Computed values

bare Ru(0001) versus amorphous Si3N4 with 4.3 F and 4.3 NH per nm², initial uptake of tricarbonyl(trimethylenemethane)ruthenium after the inhibitor aniline (100 Pa; a full layer wherever it stays), partial pressure of the precursor: 10 Pa by transition-state theory on optB88-vdW//r2SCAN+rVV10 (no better than guessing on published processes) (remark: r2SCAN+rVV10 missed its lab check on sticking probabilities; first steps on ideal surfaces, not a film's selectivity; one patch of a glass that a learned potential made; the slab has a lower form; this approach missed its lab check on selectivity; uptake on Ru(0001) may be too high; uptake on fluorinated Si3N4 may be too low) → log10 of the uptake rate on Ru(0001) over that on fluorinated Si3N4 (150 °C) 12.7